Computed values

## 4H-silicon carbide in P6_3mc, complex formed by substitutional N on the C site and substitutional O on the C site, 4H, q = -1, sites: C (4 Si at 1.89 Å) and C (4 Si at 1.88–1.90 Å)
r²SCAN results
remark: such values missed their lab check
initial-state C 1s binding-energy shift from the perfect crystal (one atom 4.3 Å from the defect's centre): -0.64 eV
initial-state C 1s binding-energy shift from the perfect crystal (one atom 4.6 Å from the defect's centre): -0.32 eV